Simulation summary

Task: estimate the PET-OMat-S (machine-learned potential) result for TiIrSi2 in Pmn21.
Answer: lowest optical phonon frequency at Γ (imaginary shown as negative) 33.94 cm-1